Calculations on an O vacancy near the interface of SiO2 on Si0.75Ge0.25(001) strained to Si (2.0 Å into the amorphous SiO2 from interface 1, total charge 0, reaction: Si-Si + NH3 → Si-NH2 + H-Si) with r²SCAN+rVV10 (remark: one path at one site in one model; an end point may not be fully relaxed; may include a change elsewhere in the stack; the path dips below its end; not checked against measurements) yield a final-state energy on the reaction path, measured from the unreacted neutral site and isolated NH3 of -0.42 eV.